formula, symmetry, case, functional, remark, result
NbCuIn2, P4/mmm, "neutral Nb vacancy, 32-atom cell", HSEsol, -, D(E) averaged from about 0.4 eV below to about 0.4 eV above E_F 0.248 states/eV per atom
Pt3Cu4, I4/mmm, "(1 0 0) surface plane, 4.1 Å thin film", r2SCAN, -, calculated band gap 0.00 eV
ZrPtSe4, C2/m, "neutral lithium in an interstitial position (Li(i)), calculated in a cell of 36 atoms", r²SCAN+D3(BJ), -, largest host-atom relaxation distance 0.095 Å
Ti2TaW2N5, P3m1, "neutral tantalum-on-tungsten antisite (Ta(W)) (site 2 of 2), calculated in a cell of 40 atoms", MS-B86bl, -, D(E) averaged from about 0.4 eV below to about 0.4 eV above E_F 0.400 states/eV per atom
2H-niobium(IV) telluride, -, "neutral niobium vacancy (V(Nb)), calculated in a cell of 24 atoms", r²SCAN+D3(BJ), -, "avg. 1NN radial relaxation around the defect (+ outward, − inward) -0.007 Å; largest host-atom relaxation distance 0.134 Å"
Li2Mg2BiAs, P-4m2, "indium on the magnesium site (In(Mg)), substitution level 1/8", vdW-DF3-opt2, -, calculated electronic gap between occupied and empty levels 0.000 eV
Cs4LiNi5S8, P1, intermediate pair, r2SCAN, "doubtful: the moment doesn't fit the electron count, so bands are partly filled on this k-mesh", calculated widest DOS gap near the Fermi level E_F 0.757 eV; calculated electronic gap between occupied and empty levels 0.000 eV
YMnFeSi2, I-4m2, "(1 0 0) surface plane, 3.8 Å thin film", mBEEF, -, net magnetic moment μ 1.10 Bohr magnetons per atom
Mg3Y3PdCu2, P-62m, -, PBEsol, without LO-TO splitting, highest Γ-point phonon frequency 288 cm⁻¹
SiGeO4, Cmmm, "(010) surface, 6.1 Å film", HSE06@PBE, -, calculated smallest direct gap 4.372 eV
Y5NiAu4, P4/mmm, "(1 0 1) surface plane, 3.4 Å thin film", AM05, doubtful: it includes the strain energy of another functional's geometry, surface energy γ 1.54 J/m^2
TiRuNiAl, F-43m, -, r²SCAN+rVV10, -, D(E) averaged from about 0.4 eV below to about 0.4 eV above E_F 0.660 states/eV per atom